Simulation summary

crystal, functional, valence band lineup (film measured from the substrate) [eV], conduction band lineup (film measured from the substrate) [eV]
I4/mmm Rb2HgO2(110)/R-3m Sb2Te3(0001), r2SCAN+rVV10 with HSE06 band edges, -0.669, 2.51
"I-42d SiO2(110) on R-3m NaLuS2(10-14), fit 2", r2SCAN+rVV10 with HSE06 band edges, -3.00, 1.58